Computed values

We ran r²SCAN on CrPd2Pt (I-4m2) and found that its bare plasma frequency ωpl is 4.20 eV, its √⟨v_F²⟩ is 3.41 ×10⁵ m/s, its ρλ is 10.5 ×10⁻¹⁶ Ω m², its minimum plasma frequency is 3.09 eV, its largest principal value of ωp is 4.65 eV and its electrical resistivity times electron mean free path (ρ·λ) for transport along the best axis is 8.86 ×10⁻¹⁶ Ω m².

We ran r²SCAN on CaIrAs (Cmcm) and found that its bare plasma frequency ωpl is 3.20 eV, its √⟨v_F²⟩ is 5.19 ×10⁵ m/s, its ρλ is 27.9 ×10⁻¹⁶ Ω m², its minimum plasma frequency is 2.24 eV, its largest principal value of ωp is 3.84 eV and its electrical resistivity times electron mean free path (ρ·λ) for transport along the best axis is 19.9 ×10⁻¹⁶ Ω m².

When EuMn2O3 (P-3m1) is calculated with r2SCAN+U, the bare plasma frequency ωpl is 0.96 eV, the √⟨v_F²⟩ is 1.40 ×10⁵ m/s, the ρλ is 112 ×10⁻¹⁶ Ω m², the minimum plasma frequency is 0.00 eV, the largest principal value of ωp is 1.17 eV and the electrical resistivity times electron mean free path (ρ·λ) for transport along the best axis is 75.0 ×10⁻¹⁶ Ω m².

We ran r²SCAN on Sc2InS (R-3m) and found that its bare plasma frequency ωpl is 3.69 eV, its √⟨v_F²⟩ is 4.72 ×10⁵ m/s, its ρλ is 17.7 ×10⁻¹⁶ Ω m², its minimum plasma frequency is 3.02 eV, its largest principal value of ωp is 3.99 eV and its electrical resistivity times electron mean free path (ρ·λ) for transport along the best axis is 15.8 ×10⁻¹⁶ Ω m².

We ran r²SCAN on LaY2Pd (P4/mmm) and found that its bare plasma frequency ωpl is 3.21 eV, its √⟨v_F²⟩ is 4.37 ×10⁵ m/s, its ρλ is 21.4 ×10⁻¹⁶ Ω m², its minimum plasma frequency is 2.35 eV, its largest principal value of ωp is 3.56 eV and its electrical resistivity times electron mean free path (ρ·λ) for transport along the best axis is 17.7 ×10⁻¹⁶ Ω m².

When Ba3Bi2InO9 (P-3m1) is calculated with r²SCAN, the bare plasma frequency ωpl is 2.68 eV, the √⟨v_F²⟩ is 8.78 ×10⁵ m/s, the ρλ is 59.8 ×10⁻¹⁶ Ω m², the minimum plasma frequency is 1.75 eV, the largest principal value of ωp is 3.04 eV and the electrical resistivity times electron mean free path (ρ·λ) for transport along the best axis is 46.4 ×10⁻¹⁶ Ω m².

When Ca2AuZn4Si3 (P-4m2) is calculated with r²SCAN, the bare plasma frequency ωpl is 4.51 eV, the √⟨v_F²⟩ is 7.80 ×10⁵ m/s, the ρλ is 20.8 ×10⁻¹⁶ Ω m², the minimum plasma frequency is 2.44 eV, the largest principal value of ωp is 5.25 eV and the electrical resistivity times electron mean free path (ρ·λ) for transport along the best axis is 15.9 ×10⁻¹⁶ Ω m².

When TiNi2Ru (P4/mmm) is calculated with r²SCAN, the bare plasma frequency ωpl is 4.48 eV, the √⟨v_F²⟩ is 3.82 ×10⁵ m/s, the ρλ is 10.2 ×10⁻¹⁶ Ω m², the minimum plasma frequency is 4.31 eV, the largest principal value of ωp is 4.78 eV and the electrical resistivity times electron mean free path (ρ·λ) for transport along the best axis is 9.17 ×10⁻¹⁶ Ω m².

We ran r²SCAN on LaSc3Al4 (Pmma) and found that its bare plasma frequency ωpl is 2.64 eV, its √⟨v_F²⟩ is 3.13 ×10⁵ m/s, its ρλ is 23.8 ×10⁻¹⁶ Ω m², its minimum plasma frequency is 2.40 eV, its largest principal value of ωp is 2.94 eV and its electrical resistivity times electron mean free path (ρ·λ) for transport along the best axis is 20.5 ×10⁻¹⁶ Ω m².

We ran r²SCAN on Sc5Pd6Al (Immm) and found that its bare plasma frequency ωpl is 4.78 eV, its √⟨v_F²⟩ is 5.19 ×10⁵ m/s, its ρλ is 11.9 ×10⁻¹⁶ Ω m², its minimum plasma frequency is 4.22 eV, its largest principal value of ωp is 5.54 eV and its electrical resistivity times electron mean free path (ρ·λ) for transport along the best axis is 9.21 ×10⁻¹⁶ Ω m².

We ran r²SCAN on FeCo14Ir (Amm2) and found that its bare plasma frequency ωpl is 4.83 eV, its √⟨v_F²⟩ is 3.88 ×10⁵ m/s, its ρλ is 11.2 ×10⁻¹⁶ Ω m², its minimum plasma frequency is 4.78 eV, its largest principal value of ωp is 4.89 eV and its electrical resistivity times electron mean free path (ρ·λ) for transport along the best axis is 10.6 ×10⁻¹⁶ Ω m².

When Zr3Ge (I-4) is calculated with r²SCAN, the bare plasma frequency ωpl is 1.55 eV, the √⟨v_F²⟩ is 1.36 ×10⁵ m/s, the ρλ is 30.5 ×10⁻¹⁶ Ω m², the minimum plasma frequency is 1.39 eV, the largest principal value of ωp is 1.82 eV and the electrical resistivity times electron mean free path (ρ·λ) for transport along the best axis is 24.1 ×10⁻¹⁶ Ω m².